Simulation summary

compound, space group, functional, formation energy [eV per atom]
ZrTaC2, P4/nmm, r²SCAN, -0.91